Calculated properties

## GaCr4Te4Se4 [F-43m, cubic]
DFT (PBEsol) results
remark: doubtful: a missing or small moment may come from starting with too little spin, or none
mean density of states in a window of roughly ±0.4 eV centred on E_F: 0.676 states/eV per atom

## MgZnCo4S8 [F-43m], -3% biaxial strain in the (111) plane, other dimensions held
HSE06 hybrid DFT results
calculated smallest direct gap: 2.393 eV
strain-induced change in total energy: 26.67 meV atom⁻¹
average in-plane stress (tensile positive): -9.190 GPa

## Ga3Np [P4/mmm, tetragonal], +1.5% uniaxial strain along [110]
DFT (PBEsol) results
remark: not the ground state
unit cell dimension a: 4.209 Å
unit cell dimension c: 4.195 Å
mass per unit volume: 9.971 g/cm^3
mean NN distance: 2.951 Å
shortest center-to-vertex distance in the Np coordination polyhedron: 2.951 Å
maximum first-shell bond length around neptunium: 3.001 Å

## Ge4SSe2Te [P4mm, tetragonal]
r2SCAN meta-GGA results
remark: doubtful: the gap is so narrow that the bands may be inverted
harmonic average of the effective mass of holes over crystal directions: 0.094 mₑ

## AgNiCo3Nb [Cm, monoclinic], Cm order with 42% unlike pairs
HSE06 hybrid DFT results
calculated VBM–CBM gap: 0.00 eV

## C18H14N2O2Te2 [P21/c]
rVV10 results
lowest optical phonon frequency at Γ (imaginary shown as negative): 22.51 1/cm

## AgTi7 [Fm-3m]
LAK results
remark: doubtful: the average over energy may be far from the value at the Fermi level itself, and can even change the other way
mean density of states in a window of roughly ±0.2 eV centred on E_F: 1.688 states/eV per atom

## AgCdSbS4 [C2], C2 order
HSE06 hybrid DFT results
volume per atom: 27.4 Å³ per atom

## TaLaN2O [Fmmm, orthorhombic]
DFT (PBEsol) results
volume per atom: 12.9 Å³ per atom

## BAl4AsSb4 [Imm2, orthorhombic]
B3LYP results
calculated smallest direct gap: 0.980 eV

## SbAs3Se6 [P21/m, monoclinic], +0.8% uniaxial strain along [100]
r²SCAN+D3(BJ) results
harmonic average of the effective mass of holes over crystal directions: 0.518 mₑ
strain-induced change in total energy: 0.131 meV atom⁻¹
uniaxial tensile stress (negative in compression): 0.227 GPa

## Hf4TiC5 [R-3m]
DFT (PBEsol) results
mean density of states in a window of roughly ±0.2 eV centred on E_F: 0.152 states/eV per atom